r²SCAN predicts that niobium at the Σ7 (0001) twist grain boundary in hexagonal close-packed ruthenium (Γ = 1/1.33 atoms/nm²) (remark: not checked against measurements) has a ΔE_seg,FS from substitutional bulk Ru, minimum-energy site on either fracture surface, negative if bound of -0.52 eV.
HSE06 gives the Ge_Si–Cu_i pair in low quartz (SiO2) (charge 0, spin 1/2, about C1 symmetry, nucleus: O with 1 Si at 1.60 Å and 1 Ge at 1.77 Å, 3.44 Å from the atom with the most spin) (remark: this charge is never the stable one) a ¹⁷O HFC principal value A_ii (lowest in magnitude) of -19.4 MHz, an intermediate-magnitude principal value of the ¹⁷O hyperfine tensor of -19.7 MHz, a ¹⁷O A-tensor eigenvalue of largest magnitude of -39.7 MHz and a core-polarisation term of the isotropic ¹⁷O HFCC of 4.85 MHz.
RPBE//rev-vdW-DF2 predicts that SiHCl3 adsorbed on the N(CH3)2-precovered Si-terminated Mo3Si(110) surface (3.7 N(CH3)2/nm²) (simulation cell of 1.35 nm² in the surface plane) (remark: the same calculation in rev-vdW-DF2 missed its lab check on clean surfaces; the search may have missed a lower arrangement of the layer) has an adsorption energy (negative values indicate binding) of 0.26 eV.
r2SCAN+rVV10 on rescaled PBEsol geometries predicts that the step along [010] on the (100) surface of Ni (space group Fm-3m) (unreconstructed, one layer high, from the vicinal (501) surface with terraces 8.7 Å wide) (remark: this method missed its lab check) has a formation energy per step-edge period of 376 meV and a step formation energy β per unit length of 108.3 meV/Å.